* Ta2Ni3PdAu2 [#72], ordered Ibam structure with 25% unlike-atom pairs: HISS (remark: doubtful: it includes the strain energy of another functional's geometry) energy relative to the C222 order -35.61 meV/atom
* Mn2Al3Ga3 [Cmm2]: r²SCAN (remark: doubtful: it includes the strain energy of another functional's geometry) energy relative to the C222 order 15.03 meV/atom
* TaNb2Si6 [#24], ordered I212121 structure with 33% unlike-atom pairs: vdW-DF-cx (remark: doubtful: it includes the strain energy of another functional's geometry) energy relative to the C222 order 0.044 meV/atom
* Ca2Al3Ga5 [#38]: HSE12+SOC (remark: doubtful: it includes the strain energy of another functional's geometry) energy relative to the C222 order 61.11 meV/atom